Calculated properties

DFT (PBEsol) gives Na2TlPSe4 (I-42m) (pressurized to 2 GPa) a mean atomic volume of 25.3 Å³ per atom.

r2SCAN meta-GGA predicts that Mg3Hf2TiIr3Al3 (Imm2) (+1.5% (001) biaxial strain) has a mean atomic volume of 16.1 Å³ per atom.